Simulation summary

V5Au (100) [Cmmm] (6.5-Å-thick slab) was studied in hybrid DFT (HSE06), where its computed band gap equals 0.0 eV. Ti3Mo3Al2 (10-10) [R32] (10.2-Å-thick slab) was studied in HISS, where its computed band gap equals 0.0 eV.